| Compound | Space group | Case | Method | Remark | Surface energy [J/m²] | lab value |
|---|---|---|---|---|---|---|
| (11-20) HgCd2Mg2S5 surface | R3m, No. 160 | 8.2 Å thick | PBE+D3 | doubtful: it includes the strain energy of another functional's geometry | 0.66 | - |
| Y4SeSTe4 | Imm2 | (100) surface, 4.4 Å film | DFT-r2SCAN | doubtful: it includes the strain energy of another functional's geometry | 0.59 | - |
| (11-20) Zn3MgS2Se2 surface | P3m1, No. 156 | 8.0 Å thick | DFT-PBE | - | 0.31 | - |
| (001) rutile GeO2 surface | P4_2/mnm, No. 136 | 7.3 Å thick | DFT-PBEsol | doubtful: it includes the strain energy of another functional's geometry | 2.37 | - |
| (110) CsI surface | Fm-3m, No. 225 | 8.1 Å thick | DFT (LDA) | doubtful: it includes the strain energy of another functional's geometry | 0.21 | - |
| In2AlAs3 | Imm2 | (010) surface, 18.9 Å film | DFT-PBEsol | - | 0.57 | - |
| (001) scheelite NbLaO4 surface | - | 11.7 Å thick | DFT-PBEsol | - | 0.79 | - |
| (101) Al4CuPt surface | P4/mmm, No. 123 | 10.1 Å thick | DFT (LDA) | doubtful: it includes the strain energy of another functional's geometry | 1.38 | - |
| CsAgCl2 | Cmcm | (001) surface, 11.6 Å film | DFT-PBE | - | 0.11 | - |
| (110) CsCl-type FeAl surface | - | 8.0 Å thick | MEAM (force field) | - | 1.67 | - |
| W2MoSi6 | Immm | (001) surface, 9.7 Å film | PET-OMat-S (machine-learned potential) | - | 2.58 | - |
| antifluorite Li2S | Fm-3m | (110) surface, 10.1 Å film | PET-OMAD-S (machine-learned potential) | - | 0.58 | - |
| Ir3Pt | P63/mmc | (0001) surface, 4.5 Å film | DFT (LDA) | doubtful: it includes the strain energy of another functional's geometry | 2.34 | - |
| (11-20) InAg surface | P-6m2, No. 187 | 4.9 Å thick | WC | doubtful: it includes the strain energy of another functional's geometry | 0.84 | - |
| (100) TiZrO4 surface | Pmn2_1, No. 31 | 7.9 Å thick | PBE+U | doubtful: it includes the strain energy of another functional's geometry | 0.49 | - |
| NiCoAl | F-43m | (110) surface, 7.8 Å film | DFT-PBE | - | 1.41 | - |
| (11-20) Al5Ag2 surface | R-3m, No. 166 | 7.2 Å thick | SevenNet-0 (machine-learned potential) | - | 0.73 | - |
| (0001) trigonal Te surface | - | 7.9 Å thick | DFT-PBEsol | - | 0.75 | - |
| (110) SnZnSb2 surface | I-42d, No. 122 | 8.9 Å thick | PET-OMat-S (machine-learned potential) | - | 0.43 | - |
| (100) AlIn6 surface | C2/m, No. 12 | 11.7 Å thick | PW91 | doubtful: it includes the strain energy of another functional's geometry | 0.32 | - |
| PbSn4Se5 | I4/mmm | (110) surface, 12.0 Å film | r²SCAN+rVV10 | doubtful: it includes the strain energy of another functional's geometry | 0.24 | - |
| (001) NbTi2N3 surface | I4/mmm, No. 139 | 12.8 Å thick | DFT-PBEsol | - | 1.58 | - |
| (010) NbTaO5 surface | P2_1/m, No. 11 | 5.7 Å thick | DFT-PBEsol | - | 0.71 | - |
| ScTaO4 | Cmmm | (100) surface, 13.4 Å film | DFT-PBE | - | 1.57 | - |
| WRuO4 | Cmmm | (010) surface, 13.7 Å film | DFT-PBEsol | - | 1.21 | - |
| (110) face-centered cubic Pd surface | - | 5.5 Å thick | LDA (VWN) | doubtful: it includes the strain energy of another functional's geometry | 2.28 | Pd (fcc, Fm-3m): mean surface energy 2.1 J/m² |
| (001) Al5Ni surface | P2/m, No. 10 | 6.5 Å thick | r²SCAN+rVV10 | doubtful: it includes the strain energy of another functional's geometry | 1.12 | - |
| (110) GaPO4 surface | C222_1, No. 20 | 9.9 Å thick | DFT-PBE | doubtful: it includes the strain energy of another functional's geometry | 0.60 | - |
| (11-20) ZnHgSe2 surface | R3m, No. 160 | 10.4 Å thick | Stillinger-Weber (force field) | - | 0.69 | - |
| (010) eta-Sn4Au surface | Ccce, No. 68 | 11.8 Å thick | DFT-PBEsol | - | 0.46 | - |
| (11-20) AlGa2SbAs2 surface | P3m1, No. 156 | 8.3 Å thick | DFT (LDA) | doubtful: it includes the strain energy of another functional's geometry | 0.69 | - |
| (010) In2Sc2YN5 surface | Imm2, No. 44 | 9.2 Å thick | DFT-PBE | doubtful: it includes the strain energy of another functional's geometry | 0.91 | - |